DFT results

Compound, Case, Theory, Remark, Hf 4f7/2 binding energy shift relative to the substrate peak [eV]
"aminated monoclinic HfO2(001) (bridging NH2: 3.8 nm⁻², bridging OH: 3.8 nm⁻²)", "surface Hf atom (bonded to 5 O and N, and to O of the adsorbate; 1.3 Å below the adsorbate-free surface's top heavy atom) beside intact adsorbed H2O2, coverage 0.95 × 10¹⁴ cm⁻²", PBEsol ΔSCF on r2SCAN+rVV10 geometries, "its lab check passed, but had no case like this; the surface is metastable, as it has a lower form; less sure for a transition metal in a compound", -0.16